At the r2SCAN meta-GGA level, monoclinic Ca5LaS6 (C2/m, No. 12) shows a resistivity times mean free path along worst axis of 42.5 ×10⁻¹⁶ Ω m².
According to r²SCAN+rVV10, tetragonal Rb3Re2NCl10 (I4/mmm, No. 139) has a nearest neighbours (Re–N) of 1.80 Å, a nearest neighbours (Re–Cl) of 2.35 Å and a nearest neighbours (Rb–Cl) of 3.30 Å.
At the r2SCAN meta-GGA level, tetragonal ScZrCoRu (P4mm, No. 99) shows a log moment slope with log volume of 1.94 and a hydrostatic bulk modulus of 140 GPa.
At the r2SCAN meta-GGA level, trigonal LaInTeO6 (P312, No. 149) shows an energy above hull of 13 meV/atom, a cohesive energy of 5.00 eV/atom, a density of 6.11 g/cm³ and a formation energy with spin-orbit coupling of -2.140 eV/atom.
At the HSE06 hybrid DFT level, monoclinic La2WO6 (P2/c, No. 13) shows a computed least direct gap of 4.76 eV, a computed band gap with spin-orbit coupling of 4.68 eV and a computed least direct gap with spin-orbit coupling of 4.71 eV.
According to r2SCAN meta-GGA, cubic Ti6InBi (Pm-3, No. 200) has a bulk modulus of 108 GPa.
According to HSE06 hybrid DFT, trigonal Na2LiIrH6 (P-3m1, No. 164) has a computed band gap of 4.58 eV.
According to r2SCAN meta-GGA, Fe10AlB3 (Fm-3m) has a states at the Fermi level of 0.44 per eV per atom.
At the r²SCAN+U shifted to the HSE06 gap level, triclinic NiNb3(PO4)6 (P1, No. 1) shows a refractive index at long wavelengths of 1.86, an electronic permittivity of 3.48, a refractive index at 589 nm of 2.08, a birefringence at long wavelengths of 0.135, a birefringence at 589 nm of 0.367 and an onset of direct absorption at 1 per μm of 2.11 eV.
According to r2SCAN meta-GGA, tetragonal Sc2MgZr (P4/mmm, No. 123) has a bulk modulus of 60 GPa.
According to r2SCAN meta-GGA, trigonal Hf4CAs2N (P-3m1, No. 164) has a states at the Fermi level per eV per atom of its element (Hf 5d) of 0.51, a states at the Fermi level per eV per atom of its element (C 2p) of 0.084, a states at the Fermi level per eV per atom of its element (As 4s) of 0.010, a states at the Fermi level per eV per atom of its element (As 4p) of 0.14 and a states at the Fermi level per eV per atom of its element (N 2p) of 0.045.
At the r2SCAN meta-GGA level, orthorhombic CaPbGa4O8 (Imm2, No. 44) shows a field gradient Vzz (Ca) of -3.04 ×10²¹ V/m², a field gradient's asymmetry (Ca) of 0.34, a quadrupole coupling size (Ca) of 3.00 MHz, a highest NQR line (Ca) of 0.636 MHz, a field gradient Vzz (Pb) of 28.4 ×10²¹ V/m² and a field gradient's asymmetry (Pb) of 0.24.
According to r2SCAN meta-GGA, monoclinic La4RhSi (C2/c, No. 15) has a plasma frequency of 2.20 eV, a rms Fermi velocity of 2.78 ×10⁵ m/s, a resistivity times mean free path of 30.0 ×10⁻¹⁶ Ω m², a lowest plasma frequency of 1.83 eV, a highest plasma frequency of 2.57 eV and a resistivity times mean free path along best axis of 22.5 ×10⁻¹⁶ Ω m².
According to r2SCAN meta-GGA, tetragonal CoIr3Ga4 (I4/mmm, No. 139) has a states at the Fermi level per eV per atom of its element (Co 3d) of 0.29, a states at the Fermi level per eV per atom of its element (Ir 5d) of 0.31, a states at the Fermi level per eV per atom of its element (Ga 4s) of 0.042 and a states at the Fermi level per eV per atom of its element (Ga 4p) of 0.11.
According to r2SCAN meta-GGA, Cu2AlTeSe2 (Cmc21) has a unscreened plasma energy of free electrons of 2.39 eV, a least unscreened plasma energy over polarisations of 1.94 eV, a lowest plasmon of 1.45 eV, a width of clear window above plasmon of 1.50 eV, a sunlight absorbed by an opaque piece of 70 % and a daylight through a 10 nm film of 87 %.
At the r²SCAN + spin-orbit coupling level, CsPaBr6 (R-3m) shows a valence split off energy of 0.26 eV, a valence spin splitting of 0.00 meV, a valence spin splitting coefficient α of 0.00 eV Å, a conduction spin splitting of 0.00 meV and a conduction spin splitting coefficient α of 0.00 eV Å.
According to r2SCAN meta-GGA, monoclinic Sc4SiSb (C2/c, No. 15) has a states at Fermi level with spin-orbit coupling of 0.76 per eV per atom.
At the r2SCAN meta-GGA level, triclinic Bi25O38 (P1, No. 1) shows an energy above hull of 29 meV/atom, a cohesive energy of 3.87 eV/atom, a density of 8.81 g/cm³ and a formation energy with spin-orbit coupling of -1.081 eV/atom.
At the r2SCAN meta-GGA level, monoclinic Na2TiO3 (C2/c, No. 15) shows an electron mass (at 2° from c) of 2.1 m_e, an electron mass (at 2° from the normal to the bc plane) of 3.8 m_e and an electron mass (along b) of 4.4 m_e.
According to r2SCAN meta-GGA, full-Heusler Ni2TiSn has a reflectance (450 nm) of 52 %, a reflectance (550 nm) of 44 %, a reflectance (633 nm) of 45 % and a reflectance (650 nm) of 45 %.
At the r2SCAN meta-GGA level, orthorhombic TaWB2 (Pmc21, No. 26) shows a states at the Fermi level of 0.36 per eV per atom.
According to r2SCAN meta-GGA, tetragonal SrZn4Si3 (P4/mmm, No. 123) has an interband ε2 (0.5 eV) of 54, an interband ε2 (0.75 eV) of 20, an interband ε2 (1 eV) of 11, an interband ε2 (1.25 eV) of 10, an interband ε2 (1.5 eV) of 16 and an interband ε2 (2 eV) of 26.
According to r2SCAN meta-GGA, monoclinic Ca2ScHfAs4 (P2/m, No. 10) has a mean Bader charge (Ca) of 1.42 e, a mean Bader charge (Sc) of 1.68 e, a mean Bader charge (Hf) of 1.88 e and a mean Bader charge (As) of -1.60 e.
According to r2SCAN meta-GGA, L21 SmAg2In has a states at the Fermi level of 0.32 per eV per atom.